compound, space group, system, theory, result
(100) NiIn2 surface, Fddd, 7.9 Å slab, r2SCAN meta-GGA, density of states within about 0.2 eV of the Fermi level 0.483 states/eV per atom
(110) TaMn2Ge surface, Fm-3m, 8.3 Å slab, DFT (PBEsol), work function 4.5 eV